DFT-HSE06 gives Cu2Ag4Au2Al (space group Cm) a computed electronic band gap of 0.00 eV.

DFT-PBEsol gives Mn4CoTe6 (space group R-3) a volume of 20.2 Å^3/atom.

HISS gives the (001) facet of CaSr₈ (space group I4/mmm, No. 139) (11.8 Å thick film) a computed electronic band gap of 0.00 eV.

PBEsol+DMFT gives Fe₄ScP₂ (space group P4₂/mnm, No. 136) a largest lasting magnetic moment of any d shell in the paramagnetic regime of 0.961 μ_B and a largest instantaneous d-shell magnetic moment of 1.995 μ_B.